First-principles data

With RPBE, we obtain for orthorhombic Sr2ZrPbO6 in Amm2 (at 2 GPa) a mean atomic volume of 15 Å3/atom.
With GFN1-xTB (tight binding), we obtain for tetragonal WS3 in P4/nmm (at 3 GPa) (remark: doubtful: it relaxed to a cell whose proportions differ from the given one's by over 8%) a mean atomic volume of 25 Å3/atom.
With PBE+U, we obtain for CdZnCrO4 in P4322 a computed E_CBM − E_VBM over the mesh k-points only (may exceed the true E_g, taken as 0 if below 0.1 eV) of 0.58 eV.
With WC, we obtain for orthorhombic HfTaTi2O8 in Cmmm a largest atomic spin magnetic moment of 0.336 μB.